Simulation summary

According to DFT (PBEsol), the band of the Mo-C stretch of C bonded to three Mo and O (one mode per cell) at the reacting site after the step W(CO)6 → W(CO)5* + CO* on uncovered (110) face of molybdenum (1.1 nm² surface cell) (remark: such values missed their lab check in r2SCAN+rVV10; the product may have lower forms) has a harmonic wavenumber of 408 cm-1. According to HSE06 on r2SCAN+rVV10 geometries, an antiparallel bilayer of boron phosphide in Ab Ba stacking (sites lettered from the bottom, anions in capitals) (remark: not checked against measurements) has a computed band gap of 1.32 eV. According to PBEsol on HSE06 geometries, S on N's site next to a vacancy of Al in wurtzite AlN (P63mc) (charge +1, spin 3/2, about Cs symmetry, nucleus: Al with 4 N at 1.88 to 1.90 Å, 1.9 Å from the atom with the most spin, mean of 2 alike) (remark: the ground state is unsure; the isotropic part lacks core polarization) has an isotropic ²⁷Al hyperfine coupling a of -7.16 MHz and an axial ²⁷Al hyperfine coupling b (A∥ = a + 2b) of 0.35 MHz. At the PBEsol on HSE06 geometries level, N on O's site next to Ta on Hf's site in HfZrO4 (Pc) (polar orthorhombic phase, Hf and Zr in alternate (001) planes, charge -1, spin 1/2, on the O site with 2 Hf and 2 Zr at a mean 2.19 Å, about C1 symmetry, nucleus: N with 1 Ta at 2.03 Å, 2 Zr at 2.09 to 2.19 Å and 1 Hf at 2.21 Å, part of the defect, 2.03 Å from the atom with the most spin) shows an isotropic ¹⁴N hyperfine coupling a of -1.42 MHz, an axial ¹⁴N hyperfine coupling b (A∥ = a + 2b) of 0.86 MHz, a quadrupole coupling eQVzz/h of ¹⁴N of 0.80 MHz and a net spin on the atom (in its Voronoi cell) of 0.017 electrons. At the BEEF-vdW on rescaled rev-vdW-DF2 geometries level, Si-terminated TaSi2(10-12) with subsurface interstitial H (most favorable subsurface site in the 2.15–4.3 Å depth range for the most weakly adsorbed atom at a coverage of 9.8 H atoms per nm² (10 per supercell), the rest left on the surface) (remark: the same calculation in rev-vdW-DF2 missed its lab check on pure metals; reference state: metastable, as a structure with another adatom moved lies lower) shows an energy relative to H on the surface of 0.93 eV. At the RPBE level, tin at the Σ7 (0001) twist grain boundary in hexagonal close-packed ruthenium (solute concentration at the boundary of 1 atom/1.33 nm²) (remark: the same calculation in r2SCAN missed its lab check) shows a segregation energy from a substitutional site in bulk Ru (negative if bound) (most stable site) of -0.72 eV. According to r2SCAN-D4/SMD//B3LYP-D4, the aqueous cleavage of the Si-Si bond of SiH(NH2)2-SiH3 (a cluster model of silicon-rich nitride) by F⁻ (3 added explicit waters, c(etchant) = 1 mol/L, along the associative path) (remark: this method missed its lab check) has a Gibbs energy of the product complex relative to the separated reactants (25 °C) of -81.8 kJ/mol. At the DLPNO-CCSD(T)/CBS//B3LYP-D4 plus ωB97M-V/SMD solvation level, the aqueous cleavage of the Si-H bond of SiF3-H by HF2⁻ with NH4⁺ (associative alternative to the most favorable pathway found, 1 M etchant as a preformed complex, 3 added explicit waters) (remark: this method missed its lab check; rough, as a constrained structure stands in for a saddle) shows a Gibbs energy barrier at 25 °C (largest rise from the reactants or any minimum reached first) of 37.1 kJ/mol. According to BEEF-vdW on rev-vdW-DF2 geometries, an ordered monolayer of the alcohol C10H5F17O (R-OH → RO* + H*, R = 1H,1H,2H,2H-perfluorodecyl, H* on a surface anion) on bare anatase TiO2(101) (2.07 molecules per nm², 2 per cell) (remark: not checked against measurements) has a reaction energy per molecule (from the uncoated surface and the gas, negative if favourable) of -1.39 eV. According to PBEsol on rescaled r2SCAN geometries, S trapped at a vacancy in W (Pm-3n) (the lowest of the inequivalent W sites) (remark: not checked against measurements) has a log10 of the vacancies per host atom needed to trap half of the S (100 °C) of -78.2, a log10 of the vacancies per host atom needed to trap half of the S (400 °C) of -43.7 and a log10 of the vacancies per host atom needed to trap half of the S (800 °C) of -27.7. At the DFT (r2SCAN) level, the point defect Ir(Ti) in tetragonal perovskite TiBaO3 (remark: the perfect host is probably unstable at 0 K; the spin is unsure) shows a unpaired electrons (charge +3) of 2, a unpaired electrons (charge +2) of 3, a unpaired electrons (charge +1) of 2, a unpaired electrons (charge 0) of 1, a unpaired electrons (charge -1) of 0.0 and a local moment on the Ir atom (charge +3, in its PAW sphere) of 0.98 μB. According to DFT (LDA), C-doped Pca2₁ Hf0.5Zr0.5O2 with C substituting on 3.12% of the anion sublattice and compensating O vacancies on 3.12% of O sites (unstressed, a single quasi-random Hf16Zr16C2O60 supercell, uniform P reversal in which polar and spacer layers trade places) (remark: the same calculation in r2SCAN+rVV10 missed its lab check; real films switch at far lower fields) has an intrinsic coercive field from the path's steepest slope (forward) of 8.4 MV/cm and an intrinsic coercive field from the path's steepest slope (backward) of 4.1 MV/cm. At the r2SCAN+rVV10 level, the band of the bend of OH bonded to two Zn (mixed with the bend of OH bonded to Ga; the higher in wavenumber of 2 such; one mode per cell) at the reacting site before the step O-H* + O-SiH2(NHtBu)* → (O)2SiH2* + tBuNH2 (earlier: SiH2(NHtBu)2 binds at O-H and loses NHtBu as tBuNH2) on amorphous InGaZnO4 with 6.9 OH per nm² (1.2 nm² cell) (remark: one small patch, and a learned potential made the glass) shows a share of the named motion in the band of 66 %. At the DFT (r2SCAN) level, an O atom (neighbours In at 2.16 Å (which has 5 O), In at 2.16 Å (5 O), In at 2.26 Å (5 O), In at 2.27 Å (6 O); 2.71 Å from the defect) at an O vacancy (charge +2; the missing O was bonded to 3 In; nearest metals In at 2.1 Å, In at 2.3 Å, In at 2.4 Å, In at 3.0 Å and In at 3.2 Å) in a-InGaZnO (In:Ga:Zn = 5:1:6) (remark: not checked against measurements; a learned potential made the glass; without the cell's charged background, about 0.2 eV higher per unit of positive charge; with the core hole its sign may differ) shows an initial-state O 1s binding-energy shift (relative to its element's mean in the defect-free film) of 0.49 eV and an initial-state O 1s binding-energy shift (relative to the same atom without the defect) of 0.70 eV. According to binary-encounter-Bethe (BEB) theory on G0W0 levels//ωB97X-D3(BJ), gaseous GaMe2(OH) (name: hydroxodimethylgallium) (remark: not checked against measurements) has a total electron-impact ionization cross section at 100 eV of 11.4 Å², a total electron-impact ionization cross section at 200 eV of 9.38 Å², a total electron-impact ionization cross section at 500 eV of 5.82 Å² and a total electron-impact ionization cross section at 1000 eV of 3.65 Å². According to ωB97M-V/SMD//B3LYP-D4 with 12 explicit outer waters, the aqueous half-reaction [WOF4(H2O)] + e⁻ ⇌ [WOF4(H2O)]⁻ (remark: the method's mean absolute error on like measurements is 0.19 V) has a standard reduction potential vs SHE of 0.21 V. According to DFT (r2SCAN), an O atom (neighbours In at 2.00 Å (which has 5 O), In at 2.08 Å (6 O), In at 2.11 Å (5 O)) in amorphous In2O3 (defect-free, quenched sample 7) (remark: not checked against measurements; a learned potential made the glass) has an initial-state O 1s binding-energy shift (relative to its element's mean in the defect-free film) of -0.72 eV. According to hybrid DFT (HSE06), Al on Sn's site next to Ga on Sn's site in rutile SnO2 (P42/mnm) (charge -1, spin 1/2, about Cs symmetry, nucleus: Al with 6 O at 1.87 to 2.09 Å, part of the defect, 2.09 Å from the atom with the most spin) (remark: the isotropic part lacks core polarization) has an isotropic ²⁷Al hyperfine coupling a of -13.2 MHz and an axial ²⁷Al hyperfine coupling b (A∥ = a + 2b) of 0.96 MHz. At the PBEsol on r2SCAN+rVV10 geometries level, a shorted capacitor of wurtzite Zn0.67Mg0.33O (0001) between B-ended ZrB2(0001) electrodes (8 cation planes thick, ordered alloy with zigzag chains of the rarer cation, AlB2-type ZrB2 strained to fit the film, abrupt single-domain model) (remark: the same calculation in r2SCAN+rVV10 missed its lab check; carriers spilled into the film in r2SCAN+rVV10, so barriers and fields reflect a pinned band edge, not the interface; includes any change in the interface's bonding) shows a change in the electron barrier on polarization switching (pointing away from the electrode minus toward it) of -1.94 eV. According to rev-vdW-DF2, the band of the Si-O stretch of O bonded to two Al and Si (one mode per cell) at the reacting site after the step O-H* + SiPh(OMe)3 → O-SiPh(OMe)2* + MeOH on hydroxylated α-Al2O3(0001) with a bridging OH density of 15.3 nm⁻² (1.4 nm² surface cell) (remark: such values missed their lab check in r2SCAN+rVV10; the product may have lower forms) has a harmonic wavenumber of 940 cm-1. According to hybrid DFT (HSE06), an O vacancy with 2 La in place of 2 Hf beside it near the interface of orthorhombic HfO2(100) on amorphous SiO2 (in orthorhombic HfO2, 0.7 Å from interface 1) (remark: one site in one model; this method missed its lab check) has an isotropic La-139 hyperfine coupling of the atom with the most spin (charge state -1) of 216.2 MHz. According to DFT (r2SCAN), Hf_Ta in a-Ta40W35Si25 (average over sites) (remark: not checked against measurements; a learned potential made the glass; only 2 sites gave a value) has a substitution energy (against bulk Hf and bulk Ta) of -0.05 eV. According to DFT (r2SCAN), an O atom (bonded to 4 Zn at 1.94 to 2.06 Å) in amorphous indium-zinc oxide (1:5 In:Zn) (undefected host, quenched structure no. 4) (remark: such values missed their lab check; a learned potential made the glass) has a quadrupole coupling C_Q of ¹⁷O of -1.64 MHz and a field-gradient asymmetry η of 0.63. At the LAK on r2SCAN geometries level, an O atom (bonded to 3 In; to 4 In without the defect; 3.34 Å from the defect) at an O vacancy (charge 0; the missing O was bonded to 3 In; nearest metals In at 1.8 Å, In at 1.9 Å, In at 2.4 Å, Zn at 3.0 Å and In at 3.8 Å) in amorphous In-Zn oxide (In:Zn = 5:1) (remark: such values missed their lab check; a learned potential made the glass) shows a quadrupole coupling C_Q of ¹⁷O of 3.24 MHz. At the r2SCAN-D4//ωB97X-D3(BJ) level, the reactant complex of the gas-phase ligand exchange Ti(N(CH3)2)2Cl2 + Zn(C2H5)2 → Ti(N(CH3)2)2(C2H5)Cl + Zn(C2H5)Cl (singlet) (remark: not checked against measurements) shows an enthalpy at 298 K relative to the separated reactants of -29.7 kJ/mol. According to rev-vdW-DF2 + harmonic transition-state theory, inward diffusion of P at the Al/Sc-terminated Al3Sc(111) surface (1.1 P atoms/nm², from its most stable site on the surface to that up to 2.15 Å deep) (remark: not checked against measurements; the saddle leads to a state with a displaced host atom) has a log10 of the rate constant in s⁻¹ (200 °C) of -4.1, a log10 of the rate constant in s⁻¹ (300 °C) of -1.2 and a log10 of the rate constant in s⁻¹ (400 °C) of 0.9. At the r2SCAN ΔSCF level, Sn on Zn's site in zinc-blende ZnSe (F-43m) (charge 0, atom: Zn with 4 Se at 2.44 to 2.46 Å, 4.1 Å from the defect) (remark: such values missed their lab check, which had only other elements) shows a core-level Zn 2p binding-energy shift (relative to the perfect crystal) of 0.00 eV, an initial-state part of the Zn 2p shift (relative to the perfect crystal) of 0.03 eV and a final-state (screening) part of the Zn 2p shift (relative to the perfect crystal) of -0.03 eV. According to rev-vdW-DF2 on r2SCAN+rVV10 geometries, the reaction Y-O + NH3 → Y-NH2 + H-O of one molecule with one Y-O bond in amorphous-phase Y2O3 (for one 2.19 Å Y–O bond chosen for its low-energy transition state, attacked Y coordinated by 6 O, leaving O by 3 Y, Y–O–Y angles 113° and 124° to that bond) (remark: barely checked against measurements; a learned potential made the glass; other bonds change too; probably about 0.2 eV too low, to judge by coupled cluster on molecules; the search is unsure in glasses with a metal; the attacked bond doesn't fully break; includes a lasting rearrangement of the glass) has a transition-state energy (relative to the free gas and the empty glass) of 0.06 eV. At the binary-encounter-Bethe (BEB) theory on G0W0 levels//ωB97X-D3(BJ) level, gaseous NbCl4(NEtMe) (name: tetrachloro(ethylmethylamido)niobium) (remark: not checked against measurements) shows an electron-impact ionization rate coefficient (Maxwellian electrons, kT = 2 eV) of 6.3e-16 m³/s, an electron-impact ionization rate coefficient (Maxwellian electrons, kT = 3 eV) of 5.7e-15 m³/s, an electron-impact ionization rate coefficient (Maxwellian electrons, kT = 5 eV) of 4e-14 m³/s and an electron-impact ionization rate coefficient (Maxwellian electrons, kT = 10 eV) of 2.1e-13 m³/s. According to rev-vdW-DF2, HfH(NH)Cl adsorbed on Hf/N-terminated HfN(100) (remark: this method missed its lab check) has a formation energy (against Hf(s), HCl(g), NH3(g) and H2(g)) of -4.16 eV. According to PBEsol ΔSCF on r2SCAN+rVV10 geometries, an F atom (bonded to Ta; F-Ta 1.87 Å; one of 4 alike) of intact adsorbed TaF5 on OH-terminated α-cristobalite SiO2(101) bearing 4.9 single Si–OH groups per square nanometer (surface coverage 0.61 nm⁻²) (remark: not checked against measurements) has a core-level F 1s binding-energy shift (relative to F bonded to Ta in gaseous TaF5, a mean over 5 such atoms) of -1.54 eV. According to r2SCAN on r2SCAN+rVV10 geometries, the adsorbed product of the step O-H* + ZnEt2 → O-ZnEt* + C2H6 on (0001) face of hexagonal-phase La2O3 after hydroxylation, with OH at an areal density of 10.0 nm⁻² (surface coverage 0.83 nm⁻²) (remark: one of several forms of this termination; the surface is metastable, as it has a lower form; the product may have lower forms) has a shift of the vacuum level by the adsorbate (relative to the adsorbate-free surface) of 0.52 eV.